Calculations on a sheet of SnGeSb4Te8 (+1% biaxial strain in its plane) with HSE06 yield an IP of 4.90 eV.
Calculations on a 2D sheet of lead selenite (PbSeO3) with PBEsol yield an IP of 5.98 eV.
Calculations on a 2D sheet of Hf3S5Te (isotropic in-plane strain of +1.5%) with r2SCAN yield an IP of 6.30 eV.
Calculations on a 2D sheet of Sn2Se3Te with rSCAN (remark: doubtful) yield an IP of 5.83 eV.
Calculations on a 2D sheet of GePH6F with PBE+D3 (remark: doubtful) yield an IP of 7.03 eV.
Calculations on a sheet of GaSe (-3% uniaxial strain in its plane, at right angles to a shortest lattice vector) with PBE+SOC yield an IP of 5.84 eV.
With PBEsol, we obtain for a sheet of CoCrCl6 (+4% uniaxial strain along a shortest lattice vector, other dimensions held) an IP of 6.45 eV.
With PW91, we obtain for a 2D sheet of gallium nitride (GaN) an IP of 5.38 eV.
Calculations on a 2D sheet of CdZn3O4 with HSE06 (remark: doubtful) yield an IP of 6.22 eV.
With r2SCAN, we obtain for a 2D sheet of SnPtSe4 (in-plane uniaxial ε = +2.4%, ⊥ shortest lattice translation) an IP of 5.81 eV.
With HSE06, we obtain for a 2D sheet of Al2SeS an IP of 6.59 eV.
With revPBE, we obtain for a 2D sheet of Sn3V2O8 an IP of 5.51 eV.
With LAK, we obtain for a 2D sheet of lead(II) oxide (PbO) an IP of 4.70 eV.
Calculations on a sheet of SnBiInTe4 with LDA (remark: doubtful) yield an IP of 4.98 eV.
With PBE0@PBE, we obtain for a 2D sheet of InGaS2 (using the InGaSe2 cell parameters) an IP of 6.88 eV.
Calculations on a 2D sheet of SnSb2Te4 with HSE06@PBE yield an IP of 4.70 eV.
With HSE06@PBE, we obtain for a sheet of ZrPtSSe3 (remark: doubtful) an IP of 5.87 eV.
Calculations on a 2D sheet of zirconium disulfide (ZrS2) (isotropic in-plane strain of +0.75%) with HSEsol yield an IP of 7.13 eV.
Calculations on a sheet of AlN with PBE0@PBE yield an IP of 6.61 eV.
With PBE, we obtain for a 2D sheet of antimony trisulfide (Sb2S3) (uniaxially strained by +0.8% along a shortest lattice vector) an IP of 5.91 eV.
Calculations on a sheet of MoO3 with HSE06 yield an IP of 9.62 eV.
Calculations on a sheet of SnSSe with r2SCAN (remark: doubtful) yield an IP of 6.16 eV.
With LAK, we obtain for a 2D sheet of Sn2SSe (in-plane uniaxial ε = +1.6%, ⊥ shortest lattice translation) an IP of 4.47 eV.
Calculations on a sheet of GeSb2Te4 (+2% uniaxial strain along a shortest lattice vector) with LDA (remark: doubtful) yield an IP of 4.84 eV.
Calculations on a sheet of CrOBr (-3% biaxial strain in its plane) with r2SCAN yield an IP of 5.55 eV.
Calculations on a 2D sheet of SnGeSSe (isotropic in-plane strain of +2%) with PW91 (remark: doubtful) yield an IP of 5.05 eV.
Calculations on a sheet of Tl2O with PBE yield an IP of 4.72 eV.
Calculations on a 2D sheet of Ge2PBr (isotropic in-plane strain of -2.4%) with PBE yield an IP of 5.35 eV.
With PBE+D3(BJ), we obtain for a 2D sheet of Bi2OTe2 an IP of 5.04 eV.
Calculations on a 2D sheet of HfVSiGeTe8 with PBE (remark: doubtful) yield an IP of 4.58 eV.
Calculations on a 2D sheet of indium monosulfide (InS) (using the InSe cell parameters) with r2SCAN yield an IP of 6.36 eV.
With WC, we obtain for a 2D sheet of SnTiO3 (using the SnHfO3 cell parameters) an IP of 5.19 eV.